* hydrolytic cleavage of the Si-C bond in aqueous Si(OH)₃-CH₃ (a cluster representing a low-k OSG dielectric), without additional explicit water molecules, etchant 1 mol L⁻¹, direct path (no adduct): PBE0-D3(BJ)/SMD//B3LYP-D4 (remark: this method missed its lab check; the change with temperature is unreliable) log₁₀(k_TST/s⁻¹) per bond (pure H₂O, 80 °C) -18.0, log₁₀(k_TST/s⁻¹) per bond (pure H₂O, 160 °C) -13.3
* amorphous phase of Ta₃₆Ti₂₄N₄₀, prepared by the melt-quenching technique: GGA-PBEsol (remark: one sample is partly crystalline; a learned potential made the glass) minimum Ti–Ti pair distance r_min 2.57 Å, Ti–Ta distance of closest approach 2.56 Å, Ti–N distance of closest approach 1.88 Å, minimum Ta–Ta pair distance r_min 2.59 Å, Ta–N distance of closest approach 1.96 Å, minimum N–N pair distance r_min 2.45 Å